Calculated properties

* Na atom inserted into amorphous ZrB₂, inserted into the largest voids, then relaxed, average over sites: RPBE on r²SCAN geometries (remark: the same calculation in r2SCAN missed its lab check; a learned potential made the glass; single hops understate the barrier to diffusion) lowest single-hop migration barrier 2.62 eV, E_sol at the saddle point of the easiest hop, referenced to bulk Na 4.89 eV